{"formula": "LiSrBO3", "sg": "P21/c", "case": "geometry: r2SCAN", "xc": "G0W0@PBE", "calculated least direct gap [eV]": 7.49}